Simulation summary

CaCdCl4, sheet, on the lattice of CaZnCl4; HSEsol; computed electronic band gap: 5.67 eV
ordered GeS₀.₁₂₅Se₀.₈₇₅ (space group Pm); DFT-LDA; computed electronic band gap: 0.34 eV
ordered Sn₀.₇₅Si₀.₂₅ (space group P3m1); LAK; computed electronic band gap: 0.00 eV
lead magnesium sulfide PbMgS₂ (space group R3m), at 8 GPa; DFT (PBEsol); computed electronic band gap: 0.66 eV